Mn2GaGe [I4mm] / HSE12s (remark: doubtful: it relaxed to a cell whose proportions differ from the given one's by over 8%) / electronic density of states near the Fermi level (within about 0.2 eV): 0.331 states/eV per atom / near-E_F spin polarization: -20.23 % / maximum spin magnetic moment on a single atom: 4.430 μ_B